Calculations on B₂SZr₂ (space group #194) with r2SCAN+rVV10 yield an enthalpy of formation of -1.3 eV atom⁻¹.
Calculations on Cd₃LaSe₅Tl (space group #160) with r2SCAN+rVV10 yield an enthalpy of formation of -1.1 eV atom⁻¹.
With r2SCAN, we obtain for Al₂O₈PV (space group #1) an enthalpy of formation of -2.8 eV atom⁻¹.
Calculations on orthorhombic ClH with r2SCAN+D4 yield an enthalpy of formation of -0.6 eV atom⁻¹.
With r2SCAN, we obtain for CaO₅Pb₄ (space group #87) an enthalpy of formation of -1.6 eV atom⁻¹.
Calculations on AgCuO₂ (space group #12) with r2SCAN yield an enthalpy of formation of -0.5 eV atom⁻¹.
Calculations on La₂Pd₂Y (space group #127) with r2SCAN yield an enthalpy of formation of -0.7 eV atom⁻¹.
With vdW-DF3-opt2, we obtain for S₄ScTa (space group #10) an enthalpy of formation of -1.4 eV atom⁻¹.
With r2SCAN, we obtain for CsCu₄P₂ (space group #65) an enthalpy of formation of -0.2 eV atom⁻¹.
Calculations on CeGeO4 (space group I41/a) with r2SCAN+rVV10 yield an enthalpy of formation of -2.8 eV atom⁻¹.
Calculations on Cd₄O₅Sr (space group #87) with r2SCAN yield an enthalpy of formation of -1.6 eV atom⁻¹.
With r2SCAN, we obtain for MgAlCH (space group #186) an enthalpy of formation of -0.2 eV atom⁻¹.
When I2Sn (C2/m) is measured, the formation enthalpy is -34 kcal/mol. Calculations on I₂Sn (space group #12) with optB86b-vdW yield an enthalpy of formation of -0.5 eV atom⁻¹.
With r2SCAN, we obtain for PbPt₅Si (space group #123) an enthalpy of formation of -0.4 eV atom⁻¹.
Calculations on Li₂O₁₁Si₅ (space group #39) with r2SCAN+rVV10 yield an enthalpy of formation of -2.9 eV atom⁻¹.
Calculations on GeSbTe₂ (space group #166) with r2SCAN yield an enthalpy of formation of 0.1 eV atom⁻¹.
Calculations on LiTaTeO6 (space group R3) with r2SCAN yield an enthalpy of formation of -2.1 eV atom⁻¹.
With r2SCAN+rVV10, we obtain for FLi₇ (space group #164) an enthalpy of formation of -0.8 eV atom⁻¹.
Calculations on PbSi3O8 (space group Immm) with PBE0 yield an enthalpy of formation of -2.0 eV atom⁻¹.
Calculations on AgCsTe (space group #129) with r2SCAN+rVV10 yield an enthalpy of formation of -0.7 eV atom⁻¹.
With r2SCAN+rVV10, we obtain for ordered CsHg₀.₅Cd₀.₅Cl₃ (space group #225) an enthalpy of formation of -1.7 eV atom⁻¹.
Calculations on LaNbO₆Ti (space group #9) with r2SCAN yield an enthalpy of formation of -3.4 eV atom⁻¹.
When CW (P-6m2) is measured, the formation enthalpy is -38 kJ/mol (298 K). With r2SCAN, we obtain for hexagonal CW (space group #187) an enthalpy of formation of -0.2 eV atom⁻¹.
Calculations on KClO2 (space group Cmcm) with r2SCAN yield an enthalpy of formation of -0.8 eV atom⁻¹.